{"formula": "CrAu4 intermetallic", "sg": "I4/m", "case": "(110) slab, 9.2 Å film", "xc": "RPBE", "net moment [μB/atom]": 0.8}
{"formula": "rubidium iron arsenide RbFe2As2", "sg": "I4/mmm", "case": "(101) slab, 3.6 Å film", "xc": "DFT (PBEsol)", "net moment [μB/atom]": 0.9}
{"formula": "GdSb", "case": "(001) film, about 9 Å thick, with Lu for the outermost Gd", "xc": "DFT (PBEsol)", "net moment [μB/atom]": 1.2}
{"formula": "YMn6Sn3SiGe2", "sg": "P-6m2", "xc": "PW91", "net moment [μB/atom]": 0.9}
{"formula": "cobalt metal", "case": "(111) film, about 8 Å thick", "xc": "PW91", "net moment [μB/atom]": 1.7}
{"formula": "NiAs-type manganese monotelluride", "case": "(11-20) slab, 4.2 Å film", "xc": "DFT (PBEsol)", "remark": "not the ground state", "net moment [μB/atom]": 2.3}
{"formula": "full-Heusler Co2MnGa", "case": "(110) slab, 6.1 Å film", "xc": "DFT (PBE)", "net moment [μB/atom]": 1.2}
{"formula": "Co2NiCl5Br", "sg": "Cm", "xc": "DFT (PBEsol)", "net moment [μB/atom]": 0.9}